Task: estimate the transition-state theory on rev-vdW-DF2//r²SCAN+rVV10 result for MoCl5 adsorbed on a full inhibitor layer of (dimethylamino)dimethyl(3,3,3-trifluoropropyl)silane (bound by SiMe2(C2H4CF3)(NMe2) → SiC6H13NF3* + CH3*; 1.3 per nm²) on bare tungsten(110) (surface cell area 1.48 nm², p = 10 Pa) (remark: not checked against measurements; the inhibitors move aside, over an unknown barrier; with estimated vibrations).
Answer: log10 θ_eq of the intact molecule at 400 °C, neglecting reactions 0.0

Q: What does transition-state theory on HSE06-D3(BJ)//r²SCAN+rVV10 give for (cyclopentadienyl)tris(dimethylamido)hafnium adsorbed on a full inhibitor layer of 1,2,4-triazole (bound by triazole + OH* → C2H2N3* + H2O; 4.2 per nm²) on OH-terminated amorphous HfO2 (6.7 OH nm⁻²) (surface cell area 1.19 nm², p = 10 Pa) (remark: not checked against measurements; one patch of a glass that a learned potential made; with estimated vibrations)?
A: The log10 θ_eq of the intact molecule at 250 °C, neglecting reactions is -11.5.

Task: estimate the transition-state theory on r²SCAN+rVV10 result for tricarbonyl(trimethylenemethane)ruthenium adsorbed on a full inhibitor layer of imidazole (bound by imidazole → C3H3N2* + ½ H2; 6.1 per nm²), less one molecule per cell, on bare copper(111) (surface cell area 1.48 nm², p = 10 Pa) (remark: not checked against measurements; with estimated vibrations).
Answer: log10 θ_eq of the intact molecule at 250 °C, neglecting reactions -8.8

Task: estimate the transition-state theory on rev-vdW-DF2//r²SCAN+rVV10 result for tetrakis(dimethylamido)hafnium adsorbed on a full inhibitor layer of (dimethylamino)trimethylsilane (bound by SiMe3(NMe2) + H* → SiC3H9* + C2H7N; 3.3 per nm²), less one molecule per cell, on OH/H-terminated Si0.5Ge0.5(100) (Si-OH and Ge-H on every dimer, alternating from side to side along the row) (surface cell area 1.22 nm², p = 10 Pa) (remark: not checked against measurements; one random arrangement of the alloy; with estimated vibrations).
Answer: log10 θ_eq of the intact molecule at 250 °C, neglecting reactions -9.9

Task: estimate the transition-state theory on rev-vdW-DF2//r²SCAN+rVV10 result for H2O adsorbed on a full inhibitor layer of bis(dimethylamino)dimethylsilane (bound by SiMe2(NMe2)2 → SiC4H12N* + C2H6N*; 1.3 per nm²) on clean C54-TiSi2(001) (surface cell area 1.57 nm², p = 10 Pa) (remark: r2SCAN+rVV10 missed its lab check on layers' densities and losses; the slab has a lower form).
Answer: log10 θ_eq of the intact molecule at 250 °C, neglecting reactions -5.5

Task: estimate the transition-state theory on optB88-vdW//r²SCAN+rVV10 result for bis(acetylacetonato)dioxomolybdenum adsorbed on bare ruthenium(0001) (surface cell area 1.57 nm², p = 10 Pa) (remark: not checked against measurements; a bond of the adsorbed molecule is much longer than in the gas).
Answer: log10 θ_eq of the intact molecule at 250 °C, neglecting reactions 0.0

Task: estimate the transition-state theory on r²SCAN+rVV10 result for bis(ethylcyclopentadienyl)ruthenium adsorbed on a full inhibitor layer of acetic acid (bound by AcOH + OH* → C2H3O2* + H2O; 4.1 per nm²), less one molecule per cell, on amorphous MoO3 slab with a surface OH density of 4.1 per nm², modeling the native oxide on molybdenum (surface cell area 1.46 nm², p = 10 Pa) (remark: not checked against measurements; a structure isn't fully relaxed; one patch of a glass that a learned potential made; the reference layer relaxed to a lower form; with estimated vibrations).
Answer: log10 θ_eq of the intact molecule at 250 °C, neglecting reactions -7.9

Task: estimate the transition-state theory on optB88-vdW//r²SCAN+rVV10 result for diethylzinc adsorbed on a full inhibitor layer of butanethiol (bound by BuSH → C4H9S* + ½ H2; 5.6 per nm²) on TiN (100), bare (surface cell area 1.78 nm², p = 10 Pa) (remark: not checked against measurements; its electronic state is in doubt; the reference layer relaxed to a lower form; with estimated vibrations).
Answer: log10 θ_eq of the intact molecule at 250 °C, neglecting reactions -9.1

Q: What does transition-state theory on rev-vdW-DF2//r²SCAN+rVV10 give for MoF6 adsorbed on Ge(100)-(2×1), with one H on each dimer atom (1.28 nm² cell, gas at 10 Pa) (remark: not checked against measurements; an electron probably moves on adsorption)?
A: The log10 θ_eq of the intact molecule at 250 °C, neglecting reactions is -5.2.

Task: estimate the transition-state theory on rev-vdW-DF2//r²SCAN+rVV10 result for MoCl5 adsorbed on a full inhibitor layer of acetic acid (bound by AcOH + OH* → C2H3O2* + H2O; 3.4 per nm²), less one molecule per cell, on W native oxide, modeled as a-WO3 with 4.1 OH/nm² (surface cell area 1.46 nm², p = 10 Pa) (remark: not checked against measurements; one patch of a glass that a learned potential made; with estimated vibrations).
Answer: log10 θ_eq of the intact molecule at 400 °C, neglecting reactions -6.9

Task: estimate the transition-state theory on r²SCAN+rVV10 result for H2O adsorbed on a full inhibitor layer of butyltrihydroxysilane (bound by Si(nBu)(OH)3 + H* → SiC4H11O2* + H2O; 2.8 per nm²) on amorphous SiO2 with 4.1 OH per nm² (1.45 nm² cell, gas at 10 Pa) (remark: this method missed its lab check on layers' densities and losses; one patch of a glass that a learned potential made; the slab has a lower form).
Answer: log10 θ_eq of the intact molecule at 250 °C, neglecting reactions -4.4

Q: What does transition-state theory on optB88-vdW//r²SCAN+rVV10 give for tricarbonyl(trimethylenemethane)ruthenium adsorbed on a full inhibitor layer of ethanol (bound by EtOH + OH* → C2H5O* + H2O; 5.7 per nm²) on wurtzite CoO(0001) with 5.7 bridging OH per nm² (a model of cobalt's native oxide) (1.40 nm² cell, gas at 10 Pa) (remark: not checked against measurements; this method nearly closes the oxide's gap; with estimated vibrations)?
A: The log10 θ_eq of the intact molecule at 250 °C, neglecting reactions is -9.7.

Task: estimate the transition-state theory on r²SCAN+rVV10 result for MoCl5 adsorbed on a full inhibitor layer of (dimethylamino)trimethylsilane (bound by SiMe3(NMe2) + H* → SiC3H9* + C2H7N; 3.4 per nm²), less one molecule per cell, on Si(100)-(2×1), with one OH and one H on each dimer, and every OH on the same side of the row (1.18 nm² cell, gas at 10 Pa) (remark: not checked against measurements; an electron may have moved between the precursor and the surface; with estimated vibrations).
Answer: log10 θ_eq of the intact molecule at 400 °C, neglecting reactions -4.7

Task: estimate the transition-state theory on r²SCAN+rVV10 result for bis(2,4-dimethylpentadienyl)ruthenium adsorbed on amorphous Al2O3 with 7.2 OH per nm² (2.22 nm² cell, gas at 10 Pa) (remark: not checked against measurements; one patch of a glass that a learned potential made; the slab has a lower form).
Answer: log10 θ_eq of the intact molecule at 250 °C, neglecting reactions -3.7

Task: estimate the transition-state theory on HSE06-D3(BJ)//r²SCAN+rVV10 result for bis(ethylcyclopentadienyl)ruthenium adsorbed on (0001)-oriented β-Si3N4 surface exposing 6.0 Si-H sites/nm² and 6.0 NH sites/nm² (surface cell area 1.50 nm², p = 10 Pa) (remark: not checked against measurements).
Answer: log10 θ_eq of the intact molecule at 250 °C, neglecting reactions -5.3

Q: What does transition-state theory on HSE06-D3(BJ)//r²SCAN+rVV10 give for HfCl4 adsorbed on hydroxylated rutile SnO2(110) surface, terminal OH density 4.7 nm⁻² and bridging OH density 4.7 nm⁻² (surface cell area 1.29 nm², p = 10 Pa) (remark: not checked against measurements; sensitive to the slab's thickness)?
A: The log10 θ_eq of the intact molecule at 250 °C, neglecting reactions is 0.0.

Task: estimate the transition-state theory on optB88-vdW//r²SCAN+rVV10 result for HfCl4 adsorbed on a full inhibitor layer of pyridine (bound by pyridine → C5H4N* + ½ H2; 5.2 per nm²), less one molecule per cell, on bare c-TaN(100) (distorted) (surface cell area 1.54 nm², p = 10 Pa) (remark: not checked against measurements; its electronic state is in doubt; the ideal slab's distortion is peculiar to this cell; with estimated vibrations).
Answer: log10 θ_eq of the intact molecule at 250 °C, neglecting reactions 0.0

Task: estimate the transition-state theory on rev-vdW-DF2//r²SCAN+rVV10 result for H2 adsorbed on amorphous Ta2O5 with 4.7 OH per nm², carrying the product of O-H* + Ru(acac)2(CO)2 → O-Ru(acac)(CO)2* + Hacac (surface cell area 1.27 nm², p = 10 Pa) (remark: not checked against measurements; one patch of a glass that a learned potential made; the precursor's own reaction is doubtful; the reference surface relaxed to a lower form; the slab has a lower form).
Answer: log10 θ_eq of the intact molecule at 250 °C, neglecting reactions -7.3